Calculated properties

According to SevenNet-l3i5 (machine-learned potential), a sheet of SnAsSe3 (+1.2% uniaxial strain in its plane, at right angles to a shortest lattice vector) has an E(ε) − E(0) of 0.280 meV atom⁻¹ and a σ2D (uniaxial, tensile positive) of 0.178 N/m.
According to GGA-PBE, AlN2Sc in I4_1/amd, tetragonal has a mean atomic volume of 10.2 Å³ per atom.
According to CHGNet 0.3.0 (machine-learned potential), CMoNTi3 in Imm2, orthorhombic (uniaxially strained by +1.5% along [010]) has an E(ε) − E(0) of 1.972 meV atom⁻¹ and an applied uniaxial stress (σ > 0 for tension) of 3.219 GPa.
At the GGA-PBE level, CaZnO2 in R-3m shows a computed lowest direct band-gap energy E_dir of 3.199 eV.
According to r²SCAN, BiLi2NbO6 in R-3, rhombohedral has a formation energy from the elements of -2.04 eV/atom.
At the MS2 level, AsBInP in R3m, rhombohedral (remark: doubtful: it includes the strain energy of another functional's geometry) shows a formation energy from the elements of 0.29 eV/atom.
At the GGA-PBEsol level, AsGaInP in R3m, rhombohedral shows a unit-cell parameter a of 4.069 angstrom, a c of 20.13 angstrom, a ρ_calc of 5.013 g/cc and a mean NN distance of 2.469 angstrom.
According to GGA-PBEsol, CdGa4O8Zn in F-43m, cubic (-3.6% (110) biaxial strain, out-of-plane dimension fixed) has a mean NN distance of 1.950 angstrom, a shortest Ga–X distance (X in the first shell) of 1.937 angstrom and a longest Ga–neighbour distance in the first coordination sphere of 2.000 angstrom.
At the GGA-PBE level, Ge9Si5 in R3m, rhombohedral ((0001) plane strained biaxially by -1.6%) shows a computed band gap Eg of 0.36 eV.
At the GGA-PBEsol level, InN2Sc in R-3m, rhombohedral (uniaxial ε_[0001] = -4.5%, ε⊥ = 0) shows a mean NN distance of 2.229 angstrom, a shortest Sc–X distance (X in the first shell) of 2.211 angstrom and a longest Sc–neighbour distance in the first coordination sphere of 2.211 angstrom.
At the GGA-PBE level, NbO4V in I-4m2, tetragonal (uniaxially strained by -1.5% along [001]) shows a mean transverse normal strain of 0.395 %.
At the rev-vdW-DF2 level, InSbSeTe2 in Imm2 shows a formation energy from the elements of -0.19 eV/atom.